Calculated properties

- BeFeF5 (space group C2/c): r2SCAN+U largest site-resolved magnetic moment 4.11 μ_B, μ_0M_s 0.00 T, energy advantage of parallel spin alignment over the best alternative arrangement -46 meV per magnetic atom